Formula & Symmetry & Case & Functional & Remark & Result \\
\hline
monoclinic PtS$_4$Ta & P2/m & at the lattice parameters of VPtS$_4$ & GGA-PBE & - & DOS at the Fermi level 0.689 states/eV per atom \\
tetragonal BaCaNb$_2$O$_6$ & P4/mmm & - & GGA-PBE & - & DOS within ~0.2 eV of E$_F$ 0.256 states/eV per atom \\
tetragonal YNbO$_4$ (yttrium orthoniobate) & P4/nbm & - & GGA-PBE & doubtful: it includes the strain energy of another functional's geometry & E$_f$ -3.16 eV per atom \\
trigonal HfSSe & P3m1 & (0001)-plane biaxial strain: +3% & PBE+D3(BJ) & - & electron effective mass 0.61 m0 \\
CuAu3 & Pm-3m & - & EAM (force field) & - & lowest zone-centre optic mode frequency (negative when imaginary) 83.38 cm-1 \\
orthorhombic O$_4$RuW & Cmmm & (010)-plane biaxial strain: +1% & rev-vdW-DF2 & - & DOS within ~0.2 eV of E$_F$ 0.477 states/eV per atom \\
cohenite (triiron carbide) & - & +1% uniaxial strain parallel to [001] & LDA & - & DOS within ~0.4 eV of E$_F$ 0.808 states/eV per atom; spin polarisation of the electronic states near the Fermi level -29.88 %; maximum local spin moment 2.088 μ_B \\
tetragonal CoMnNi$_3$Pd$_3$ & P$\bar{4}$m2 & - & SCAN & - & DOS within ~0.2 eV of E$_F$ 0.829 states/eV per atom; spin polarisation of the electronic states near the Fermi level -68.08 %; maximum local spin moment 4.071 μ_B \\
orthorhombic B$_2$CoFe & Pmc2$_1$ & -3.6% biaxial (001) strain at constant perpendicular cell length & GGA-PBEsol & - & DOS within ~0.2 eV of E$_F$ 0.558 states/eV per atom; spin polarisation of the electronic states near the Fermi level -53.31 %; maximum local spin moment 0.951 μ_B; mean in-plane stress σ$_∥$ (positive = tensile) -32.91 GPa \\
monoclinic MoS$_4$W & Pm & - & GGA-PBEsol & doubtful: it includes the strain energy of another functional's geometry & E$_f$ -0.92 eV per atom \\
trigonal Cd$_5$HgTe$_6$ & P3m1 & - & BLYP & - & electron effective mass 0.04 m0 \\
Ga$_2$SeTe$_2$ & - & two-dimensional (2D) nanosheet & GGA-PBEsol & doubtful & work function 5.36 eV \\